r2SCAN+rVV10 predicts that ZnLiFrTe2 (I-4m2) has a CBM effective mass of 0.20 m_0.
r2SCAN+U gives CaLaMnCrO6 (Pc) a CBM effective mass of 0.88 m_0.
r2SCAN+U gives pyrochlore V2Lu2O7 (Fd-3m) a CBM effective mass of 0.60 m_0.
r2SCAN+rVV10 predicts that Rb2K2OCl2 (I4/mmm) has a CBM effective mass of 0.47 m_0.
DFT-r2SCAN predicts that chalcopyrite Ga0.5Al0.5P has a CBM effective mass of 0.38 m_0.
DFT-r2SCAN predicts that LaY3O6 (C2) has a CBM effective mass of 0.65 m_0.
r2SCAN+rVV10 predicts that PbSr4Te5 (I4/mmm) has a CBM effective mass of 0.22 m_0.
DFT-HSE06 predicts that BiIrO4 (C2/c) has a CBM effective mass of 1.50 m_0.
r2SCAN+rVV10 predicts that thallium tetrachloroaurate (C2/c) has a CBM effective mass of 3.80 m_0.
DFT-r2SCAN predicts that RuSbO4 (P2/c) has a CBM effective mass of 4.10 m_0.
DFT-r2SCAN gives BeNaSb (P6_3/mmc) a CBM effective mass of 0.51 m_0.
DFT-r2SCAN gives ScCdIO6 (P-31c) a CBM effective mass of 0.46 m_0.
DFT-r2SCAN gives IrAcNa2H8 (P-3m1) a CBM effective mass of 0.61 m_0.
DFT-r2SCAN gives Cu2FeSnSe4 (I-42m) a CBM effective mass of 0.71 m_0.
r2SCAN+rVV10 gives sulfuric acid (P2_1/c) a CBM effective mass of 0.55 m_0.
DFT-r2SCAN gives MnBeSe2 (I-42d) a CBM effective mass of 4.10 m_0.